We ran DFT (PBE) on Zr₅Fe₄As₄ (R3m, #160) and found that its lattice constant a is 4.133 Å and its lattice constant c is 45.29 Å.
We ran DFT (PBE) on ZrGe₃O₈ (C222, #21) (+0.5% biaxial strain parallel to (001)) and found that its lattice constant a is 5.424 Å, its lattice constant b is 9.756 Å, its lattice constant c is 5.386 Å, its density is 5.093 g/cm³, its mean distance to the nearest neighbour is 1.933 Å and its shortest distance from Ge to its first shell of neighbours is 1.898 Å.